Calculated properties

Compound & System & Method & Remark & Result \\
\hline
clean CoSi$_2$(111) with the surface stacking sequence Si/Co/Si & surface Co atom (bonded to 7 Si, and to Cl of the adsorbate; 0.5 Å below the adsorbate-free surface's top heavy atom; one of 2 alike) beside reacted SnCl4 (split into Cl2Sn (on Co and Si) and 2 × Cl (on Co and Si)), coverage 0.91 per nm² & r²SCAN ΔSCF on r²SCAN+rVV10 geometries & its lab check passed, but had no case like this; other products may be lower & core-level Co 2p3/2 binding-energy shift (relative to the substrate's own line) -0.22 eV; initial-state part of the Co 2p3/2 shift (relative to the substrate's own line) -0.07 eV; final-state (screening) part of the Co 2p3/2 shift (relative to the substrate's own line) -0.15 eV \\
bare Co(0001) & surface Co atom (bonded to 9 Co, and to C of the adsorbate; 0.4 Å above the adsorbate-free surface's top heavy atom) beside intact adsorbed 1,3-dimethylimidazol-2-ylidene, coverage 1.19 per nm² & RPBE ΔSCF on r²SCAN+rVV10 geometries & its lab check passed, but had no case like this; about the mean of a spin-split line & core-level Co 2p3/2 binding-energy shift (relative to the substrate's own line) -0.03 eV \\